Simulation summary

[HSE06 hybrid DFT] ZrV2 (P6_3/mmc), (10-10) face, 8.9 Å thick: theoretical band gap = 0.00 eV; vs measured: bulk ZrV2 (Fd-3m): band gap = 0 eV (a metal, no gap)
[HLE17] ordered HfS1.5Te0.5 (Pm), freestanding sheet, 2 monolayers: theoretical band gap = 0.15 eV
[MS0] Cs3K2AgSb2 (C2/m): theoretical band gap = 1.53 eV
[GGA-PBEsol] NdAl2Ge2 (P-3m1), (11-20) face, 6.3 Å thick: theoretical band gap = 0.00 eV